Computed values

Task: estimate the r2SCAN+rVV10 result for NaCl-type LaAs.
Answer: nearest-neighbour La–As distance 3.09 Å

Q: What does DFT (r2SCAN) give for the (001) surface of NaPr2IrO6 [P21/c] (ending in 2 O over NaIr and, on the other side, ending in PrO over PrO)?
A: The averaged surface energy E_surf is 1.41 J/m² and the mean tensile surface stress averaged over in-plane directions is 0.3 N/m.

Task: estimate the DFT (r2SCAN) result for Ta3ZnN (130) [Cmcm] (Zn termination above Ta).
Answer: WF 4.36 eV

Q: What does DFT (r2SCAN) give for Cu2UO2(PO4)2 (100) [C2/m] (a half layer of Cu termination above 2 O)?
A: The local magnetic moment of the topmost Cu atoms is 0.64 μ_B.

Q: What does DD-RSH-CAM give for O-site Cl (ClO) in spinel ZnRh2O4?
A: The transition level ε(+1/0) measured from the VBM is 2.71 eV, the transition level ε(+1/0) measured down from the CBM is 0.97 eV, the transition level ε(0/−1) measured from the VBM is 3.48 eV and the transition level ε(0/−1) measured down from the CBM is 0.21 eV.

Q: What does DFT (r2SCAN) give for Ti6SiN4 (010) [Cmcm] (2 Ti termination above Si)?
A: The out-of-plane displacement of outer titanium atoms (positive away from the slab centre) is -0.22 Å.

Task: estimate the PBE0 result for F on O's site next to interstitial O in HfO2 [Pca21] (remark: F_O–O_i(-1) has rearranged away from the named sites; the host may rearrange around F_O–O_i(-3)).
Answer: transition level ε(−1/−3) measured from the VBM 5.89 eV

Task: estimate the DFT (r2SCAN) result for the (10-10) surface of ScRhAs [P-62m] (ending in Rh over As and, on the other side, ending in ScRhAs over Rh).
Answer: averaged surface energy E_surf 1.54 J/m² and mean tensile surface stress averaged over in-plane directions 2.5 N/m

Task: estimate the r2SCAN with HSE06 band edges result for In on Cd's site in Ag2CdSiS4 [Pmn21].
Answer: no. of unpaired e⁻ (charge +1) 0.00, no. of unpaired e⁻ (charge 0) 1 and no. of unpaired e⁻ (charge -1) 0.00

Task: estimate the r2SCAN+rVV10 with HSE06 band edges result for an O monovacancy (VO) in TmOI [P4/nmm] (optimal growth conditions for forming the defect) (remark: further charges may be stable).
Answer: formation energy ΔEf with the Fermi level at the center of the bandgap -0.23 eV

Q: What does hybrid DFT (HSE06) give for Bi6O8S (01-12) [R-3] (BiO termination above O, from the bulk band edges)?
A: The electron affinity is 2.26 eV.

Q: What does DFT (r2SCAN) give for the (10-10) surface of Zr3Ti3SiAs2 [P-62m] (ending in Zr over As)?
A: The out-of-plane displacement of outer zirconium atoms (positive away from the slab centre) is -0.17 Å.

Task: estimate the r2SCAN with HSE06 band edges result for Sn on Al's site in Ca2Al2Sn2O9 [Pbcn] (in the growth that favours it most) (remark: further charges may be stable).
Answer: formation energy at the VBM for charge state +1 -1.93 eV and formation energy at the VBM for charge state -1 6.96 eV

Q: What does r2SCAN+rVV10 give for a small electron polaron in LaInGeS4 [P2_1]?
A: The self-trapping energy is 0.16 eV, the trap level below the conduction band edge is 1.00 eV and the energy cost of the lattice distortion is 0.84 eV.

Q: What does DFT (r2SCAN) give for the (10-10) surface of Y10IrAl3 [P63/mmc] (ending in half a plane of Y over Y)?
A: The surface energy γ is 1.12 J/m².

Task: estimate the DD-RSH-CAM result for a N monovacancy (VN) in ZnAl2GeN4 [I-42m].
Answer: transition level ε(0/−1) measured from the VBM 4.51 eV and transition level ε(0/−1) measured down from the CBM 0.37 eV

Task: estimate the hybrid DFT (HSE06) result for Si-site As neighboring Si-site Mg (AsSi–MgSi) in quartz (SiO2) [P3_221].
Answer: metastable transition level ε(−1/−2) measured from the VBM 6.62 eV and metastable transition level ε(−1/−2) measured down from the CBM 1.16 eV

Task: estimate the DFT (r2SCAN) result for La5Pt2 (100) [C2/c] (La termination above Pt).
Answer: surface energy γ 0.82 J/m²

Task: estimate the hybrid DFT (HSE06) result for a randomly mixed alloy of MgW0.1Mo0.9O4 [P2/c].
Answer: energy gap Eg from the VBM to the CB valley at k ≈ (0, 0.34, 0) 4.08 eV, energy gap Eg from the VBM to the CB valley at k ≈ (0.5, 0.44, 0) 4.25 eV, energy gap Eg from the VBM to the CB valley at k ≈ (0.26, 0.36, −0.25) 4.25 eV, energy gap Eg from the VBM to the CB valley at k ≈ (0.4, 0.29, 0.11) 4.27 eV and bandgap to the zone-center conduction band edge 4.30 eV

Q: What does r2SCAN with HSE06 band edges give for a Zr-on-K antisite (ZrK) in K2Zr(BO3)2 [R-3m] (optimal growth conditions for forming the defect)?
A: The formation energy at the VBM for charge state +3 is -5.19 eV, the formation energy at the VBM for charge state +2 is -2.63 eV, the formation energy at the VBM for charge state +1 is 0.85 eV, the formation energy at the VBM for charge state 0 is 5.07 eV and the formation energy at the VBM for charge state -1 is 9.97 eV.

Task: estimate the r2SCAN+rVV10 result for a randomly mixed alloy of Sc2Te2.25S0.75 [Fddd].
Answer: V/N 27.4 Å3/atom

Task: estimate the DFT (r2SCAN) result for the (013) surface of SrLa3O4Se3 [Amm2] (ending in 2 O over 2 Se).
Answer: WF 4.51 eV

Task: estimate the r2SCAN+rVV10 result for the (210) surface of rock-salt BaSe [Fm-3m] (ending in BaSe over BaSe).
Answer: out-of-plane displacement of outer barium atoms (positive away from the slab centre) -0.11 Å and out-of-plane displacement of outer selenium atoms (positive away from the slab centre) -0.05 Å

Q: What does hybrid DFT (HSE06) give for N on O's site next to Sn on Ga's site in beta-Ga2O3 [C2/m]?
A: The total magnetic moment in charge state +2 is 0 μ_B, the total magnetic moment in charge state +1 is 1 μ_B and the total magnetic moment in charge state 0 is 0 μ_B.

Task: estimate the r2SCAN+rVV10 result for the (001) surface of Ba2GeS4 [Pnma] (ending in Ba over 2 S).
Answer: surface energy γ 0.36 J/m²

Q: What does hybrid DFT (HSE06) give for Si-site P neighboring an O monovacancy (PSi–VO) in hafnon (HfSiO4)?
A: The pairing energy for Fermi level at the valence band maximum (positive means attraction) is -0.88 eV, the pairing energy for Fermi level in the middle of the gap (positive means attraction) is 1.09 eV and the pairing energy for neutral pair from neutral constituents (positive means attraction) is 1.92 eV.

Q: What does r2SCAN+rVV10 give for the (10-11) surface of Ca3Mg2Cu2Sb4 [P-3m1] (ending in Cu over Sb, Ca, Mg and Sb)?
A: The average surface stress (fxx + fyy)/2 (positive in tension) is 0.1 N/m.

Task: estimate the DFT (r2SCAN) result for CeOs4B4 (100) [P4_2/n] (B termination above B and Os).
Answer: WF 5.17 eV

Q: What does hybrid DFT (HSE06) give for C11H10Cl2CuIN2S2 (1-10) [P-1] (H termination above HI, from the bulk band edges)?
A: The ionization potential is 5.16 eV.

Task: estimate the r2SCAN+rVV10 with HSE06 band edges result for a C monovacancy (VC) in C10H8CdN6S2 [Cmce] (16g, (x, y, z) = (0.17, 0.17, 0.15), μi fixed by the compound's decomposition phases) (remark: further charges may be stable; Its formation energy is below zero at every Fermi level, so either the crystal takes up this defect in bulk, or a competing phase that would limit it isn't listed).
Answer: formation energy at the VBM for charge state 0 -0.33 eV

Q: What does DD-RSH-CAM give for a S monovacancy (VS) in In2GeS4 [Pnma] (Wyck. 4c, x/a = 0.38, y/b = 0.25, z/c = 0.47) (remark: further charges may be stable)?
A: The transition level ε(+2/0) measured from the VBM is 1.02 eV and the transition level ε(+2/0) measured down from the CBM is 0.40 eV.

Q: What does r2SCAN with HSE06 band edges give for Sb-site Te (TeSb) in stibiocolumbite (NbSbO4) (optimal growth conditions for forming the defect)?
A: The formation energy at the VBM for charge state +1 is -1.76 eV, the formation energy at the VBM for charge state 0 is 1.30 eV and the formation energy at the VBM for charge state -1 is 3.57 eV.